HSEsol predicts that BeHgGeSiAs4 (space group I-4) has a mean atomic volume of 21.3 Å^3/atom. DFT (r2SCAN) predicts that Zr3Tm (space group Pm-3m) has a ΔE_f of 0.12 eV/atom.